DFT results

Ti2AlN (No. 194), MAX phase, [0001] uniaxial tension, transverse stresses relaxed by r2SCAN -> minimum phonon frequency over q-points commensurate with a small supercell at a tensile strain of 17.5% (excluding acoustic modes at Γ, imaginary given as negative) 1.63 THz